First-principles data

electron-induced loss of a singly charged bromine cation from gas-phase AlBr2 leaving neutral AlBr and 2 free electrons | r2SCAN-D4//ωB97X-D3(BJ) (remark: not checked against measurements) | thermochemical threshold energy at 0 K: 14.53 eV
H_i in a-In-Ga-Zn-O (In:Ga:Zn = 2:3:1), q = +1, hydroxyl, d(O–Ga) = 2.10 Å, d(O–In) = 2.29 Å, d(O–Zn) = 2.32 Å, d(H···O) = 1.82 Å to the next O | r2SCAN meta-GGA (remark: a learned potential made the glass; this method's wavenumbers just missed their lab check) | harmonic O-H stretch wavenumber: 3275 cm-1 | O-H bond length: 0.989 Å | Bader charge of H: 0.62 e
freestanding monolayer h-BN with As substituted at the N site | rev-vdW-DF2 | most stable charge with Fermi level in mid gap: 0.00 e
CH3CH2CH2 on Si-terminated NiSi2(111) | r2SCAN+rVV10//rev-vdW-DF2 (remark: the same calculation in rev-vdW-DF2 missed its lab check) | formation energy (against CH4(g) and H2(g)): 1.02 eV
MoSi2 (space group No. 139), C11b phase, sheared on the (110) plane in the [1-11] direction with the other stresses relaxed, hydrostatic pressure fixed at 4 GPa, stress and strain measured from the hydrostatically loaded state | r2SCAN meta-GGA | true shear stress (at 1.4% shear strain): 2.84 GPa | true shear stress (at 3.5% shear strain): 7.04 GPa | true shear stress (at 7% shear strain): 13.7 GPa | true shear stress (at 10.5% shear strain): 19.8 GPa | true shear stress (at 14% shear strain): 24.9 GPa | true shear stress (at 17.5% shear strain): 28.9 GPa
Si–N bond cleavage by aqueous OH⁻ in the silicon nitride cluster model Si(NH2)2F-NHSiH3, extra explicit waters: 3, etchant: 1 M, mechanism: associative | r2SCAN-D4/SMD//B3LYP-D4 (remark: this method missed its lab check; the change with temperature is unreliable; ωB97M-V's Si-N barriers are far below those from measured etch rates) | log10 of the Eyring rate per bond in s⁻¹ (80 °C, 1 mol/L of etchant): 4.2
amorphous InGaZnO4 of low density (5.53 g/cm³), Zn atom (bonded to 4 O at 1.97 to 2.05 Å), defect-free, quenched sample 3 | r2SCAN with semicore states (remark: such values missed their lab check; a learned potential made the glass) | quadrupole coupling C_Q of ⁶⁷Zn: 24.6 MHz
reaction Co(acac)3* → Co(CH3C(O)CHC(CH2)O)(acac)2* + H* on Co/Si-terminated CoSi(100), acac: acetylacetonate | harmonic transition-state theory on RPBE//rev-vdW-DF2 (remark: the reactant is unbound in this method, so this means little) | log10 of the forward rate constant in s⁻¹ (200 °C): 2.4 | log10 of the forward rate constant in s⁻¹ (300 °C): 4.1 | log10 of the forward rate constant in s⁻¹ (400 °C): 5.2
gaseous HNSi, name: iminosilylene | ωB97X-D3(BJ) | N-Si distance: 1.542 Å | N-H distance: 1.000 Å | H-N-Si angle: 180 degrees
surface step AlH(CH3)2* + RhCl3* → AlH(CH3)2Cl* + RhCl2* on the Al/Rh-terminated (110) face of RhAl | optB88-vdW//rev-vdW-DF2 (remark: this method puts whole depositions too far uphill; a bond is so stretched that an adsorbate may be little more than its pieces) | reaction energy (each species adsorbed separately): -0.93 eV
Ti(HI)NI on the mixed nitrogen/titanium-terminated TiN (100) surface | rev-vdW-DF2 | shortest bond from adsorbate Ti to surface N: 2.01 Å | shortest bond from adsorbate Ti to surface Ti: 2.75 Å | shortest bond from adsorbate I to surface Ti: 3.05 Å | shortest bond from adsorbate N to surface Ti: 1.88 Å | longest Ti-I bond length within the adsorbate: 2.77 Å | I-H bond length within the adsorbate: 1.75 Å
SiHF3(ads) → SiHF2(ads) + F(ads) on the Rh(211) surface | rev-vdW-DF2 (remark: it probably has a faster way to split; DFT didn't follow the whole path) | Si-F distance in the transition state (breaking bond): 1.68 Å | magnitude of the transition state's imaginary frequency (rigid slab): 147 cm-1 | net Bader charge on the adsorbate in the transition state: -0.21 e | zero-point correction to the forward barrier: -0.03 eV
Mg-doped layered hexagonal ZnO (33.3% of cation sites, layers held flat), epitaxially strained to the (0001) plane of the wurtzite phase at 0% biaxial strain, single Zn32Mg16O48 SQS | DFT-LDA (remark: not checked against measurements) | energy relative to the wurtzite film: 211.2 meV per formula unit
short-circuited Ru(0001)/Hf0.5Zr0.5O2(111)/Ru(0001) capacitor with a polar Pca2_1 film, 6 cation planes thick, ordered alloy, hcp Ru strained to fit the film, abrupt single-domain model, polarization counted from cubic fluorite, polarized from bottom to top, with one O vacancy just above cation plane 4 from the bottom (by its place in the cubic fluorite), on a site that is threefold in the bulk, one per 45 Å², neutral cell, planes counted from the interface that the polarization points away from | r2SCAN+rVV10 (remark: not checked against measurements) | out-of-plane polar cation-anion offset in cation plane 1: 0.12 Å | out-of-plane polar cation-anion offset in cation plane 2: 0.15 Å | out-of-plane polar cation-anion offset in cation plane 3: 0.15 Å | out-of-plane polar cation-anion offset in cation plane 4: 0.16 Å | out-of-plane polar cation-anion offset in cation plane 5: 0.25 Å | out-of-plane polar cation-anion offset in cation plane 6: 0.31 Å
F at the asymmetric 70° grain boundary (10 -6 -4 1)/(8 -6 -2 -9) in hcp Ru, lowest arrangement found, 7.94 solute atoms per nm² | GGA-PBEsol (remark: not checked against measurements; the solute changed the boundary's structure; a lower structure may exist) | segregation energy from its most stable site in bulk Ru (negative if bound) (mean per solute atom): -3.81 eV
HPO4 dianion in water, singlet, protonated at phosphoryl O; ligand, in any protonation state: phosphate | ωB97M-V/SMD//B3LYP-D4 with no outer waters | intrinsic atomic orbital charge on the most negative donor atom: -1.22 e | intrinsic atomic orbital charge on the most positive H: 0.405 e
gas-phase reaction GeMe3(OPh) → GeMe3 + OPh | a collision-limit estimate on ωB97M(2)//PBE0-D3(BJ) (remark: not checked against measurements) | log10 of an upper bound on the high-pressure rate constant in s⁻¹ (200 °C): -17.9 | log10 of an upper bound on the high-pressure rate constant in s⁻¹ (300 °C): -11.4 | log10 of an upper bound on the high-pressure rate constant in s⁻¹ (400 °C): -6.8
gas-phase reaction GaMe2Cl + H2O → GaMe2(OH) + HCl | ωB97M-V//PBE0-D3(BJ) (remark: not checked against measurements) | reaction enthalpy at 298 K: 64.9 kJ/mol | Gibbs energy of reaction at 298 K and 1 bar: 65 kJ/mol | Gibbs energy of reaction at 500 K and 1 bar: 64 kJ/mol | Gibbs energy of reaction at 700 K and 1 bar: 63 kJ/mol
isolated neutral O–Os atom pair, lowest electronic state found, classical scattering, repulsive part of the potential, vs. center-of-mass energy | scalar-relativistic PBE0 (remark: not checked against measurements) | momentum-transfer cross section (at 100 eV): 2.70 Å² | momentum-transfer cross section (at 300 eV): 1.73 Å² | momentum-transfer cross section (at 1000 eV): 0.932 Å² | momentum-transfer cross section (at 3000 eV): 0.455 Å²
a-HfO2 (6.7 OH/nm²), surface Hf atom (bonded to 6 O, and to O of the adsorbate; 3.2 Å below the adsorbate-free surface's top heavy atom) beside reacted MeSO3H (split into CH3O3S (on Hf) and H (on O)), at a coverage of 0.84/nm² | PBEsol ΔSCF on r2SCAN+rVV10 geometries (remark: its lab check passed, but had no case like this; one small patch, and a learned potential made the glass; other products may be lower; less sure for a transition metal in a compound) | core-level Hf 4f7/2 binding-energy shift (relative to the substrate's own line): 0.31 eV
periclase (MgO), Zn(Mg) defect, charge state q = 0 | HSE06 (partly with r2SCAN force constants) + T-matrix and Boltzmann transport (remark: the same calculation in r2SCAN missed its lab check) | lattice thermal conductivity at 300 K (1e17 defects/cm³): 54.8 W/(m K) | lattice thermal conductivity at 300 K (1e18 defects/cm³): 54.7 W/(m K) | lattice thermal conductivity at 300 K (1e19 defects/cm³): 53.4 W/(m K) | lattice thermal conductivity at 300 K (1e20 defects/cm³): 46.7 W/(m K) | lattice thermal conductivity at 300 K (1e21 defects/cm³): 29.2 W/(m K)
Ga-Zn-O in the amorphous phase (Ga:Zn at. ratio 2:1), Ga atom (bonded to 4 O; 3.74 Å from the defect) at an O vacancy holding one H (charge -1; as H on metal; the missing O was bonded to 3 Ga; nearest metals Ga at 1.4 Å, Ga at 1.6 Å, Ga at 2.2 Å, Ga at 3.4 Å and Zn at 3.4 Å) | r2SCAN meta-GGA (remark: not checked against measurements; a learned potential made the glass; metals trap two of the electrons, and in HSE06 such forms are almost never as stable as charge +1; without the cell's charged background, about 0.2 eV higher per unit of positive charge; with the core hole its sign may differ) | initial-state Ga 1s binding-energy shift (relative to its element's mean in the defect-free film): -0.43 eV | initial-state Ga 1s binding-energy shift (relative to the same atom without the defect): 0.07 eV
Ga2O3 in the amorphous state, reaction Ga-O + H2O → Ga-OH + H-O of one molecule with one Ga-O bond, a single typical 1.84 Å bond between the attacked Ga (bound to 5 O) and the leaving O (bound to 3 Ga, angles to the bond 99° and 129°) | r2SCAN+rVV10 (remark: a learned potential made the glass; other bonds change too) | zero-point correction to the energy of the molecule beside the bond before it reacts (relative to the free gas and the empty glass): 0.12 eV
saddle-point configuration for an inward O hop at the Cu(100) surface, 1.7 O atoms per nm², between the lowest-energy site up to 2.15 Å below the surface and the lowest-energy site 2.15–4.3 Å below it | rev-vdW-DF2 | vibrational frequency of O in the fixed host (lower of two modes across the path): 318 cm⁻¹ | vibrational frequency of O in the fixed host (higher of two modes across the path): 555 cm⁻¹
unimolecular decomposition AsHF2⁻ → H⁻ + AsF2 in vacuum | ωB97M-V//ωB97X-D3(BJ) (remark: not checked against measurements) | dissociation energy at 0 K: 2.86 eV
reaction 2 Ni(PF3)4(g) + 1/2 Si2Cl6(g) + 3/2 H2(g) → Ni2Si(s) + 8 PF3(g) + 3 HCl(g) | RPBE//rev-vdW-DF2 (remark: this method missed its lab check, putting depositions too far uphill) | electronic reaction energy: 3.36 eV | reaction free energy with each gas at 1 bar (200 °C): -2.40 eV | reaction free energy with each gas at 1 bar (300 °C): -3.49 eV | reaction free energy with each gas at 1 bar (400 °C): -4.56 eV
gas-phase reaction SiHMe3 + NH3 → SiMe3(NH2) + H2 | PBE0-D3(BJ) (remark: not checked against measurements; the barrier from the reactants' complex may be much higher) | activation enthalpy at 298 K (one step, from separated reactants): 161.1 kJ/mol | activation entropy at 298 K and 1 bar (one step, from separated reactants): -144 J/(mol K)
SiHBr_ads → SiH_ads + Br_ads on silicon-terminated tetragonal WSi2(112) | rev-vdW-DF2 | Si-Br distance in the transition state (breaking bond): 2.40 Å | magnitude of the transition state's imaginary frequency (rigid slab): 30 cm-1 | net Bader charge on the adsorbate in the transition state: -0.19 e | zero-point correction to the forward barrier: -0.01 eV
Si in place of one Ru atom 0.2 Å below the Ru/Si-terminated CsCl-type RuSi(110) surface | rev-vdW-DF2 | height of Si above the clean surface's top atoms: -0.19 Å | displacement of Si from the lattice site: 0.02 Å | distance from Si to the nearest Ru: 2.56 Å | distance from Si to the nearest Si: 2.58 Å | Bader charge of Si: 0.21 e | largest displacement of a host atom: 0.37 Å
adsorbed N2O on Si(111):H with every surface Si site bearing one H, molecular adsorption, coverage 0.87 nm⁻² | r2SCAN+rVV10 (remark: at best metastable, as a reacted form is lower in r2SCAN+rVV10) | net Bader charge on the adsorbate: -0.02 e | vacuum level shift on adsorption: -0.01 eV
amorphous MoO3 with 4.1 × 10¹⁴ OH/cm² (model of Mo native oxide), reaction MoCl5 → MoCl4* + Cl*, 1.46 nm² supercell | r2SCAN+rVV10 (remark: not checked against measurements; one patch of a glass that a learned potential made) | reaction energy (from the separated reactants to the adsorbed products, with the surface annealed): -1.24 eV
clean tungsten (110) surface, reaction HfCp(NMe2)3 → C11H22HfN3* + H* (by C-H scission; HfCp(NMe2)3 = (cyclopentadienyl)tris(dimethylamido)hafnium) at a full inhibitor layer of 1-hexyne (bound by BuCCH → C6H9* + ½ H2; 5.4 per nm²), less one molecule per cell,, 1.48 nm² periodic slab, gas held at 10 Pa | transition-state theory on r2SCAN+rVV10 (remark: not checked against measurements; a product has no bond to the surface, and might desorb; an unconfirmed saddle; with estimated vibrations) | log10 of the reverse rate constant in s⁻¹ (250 °C): -3.1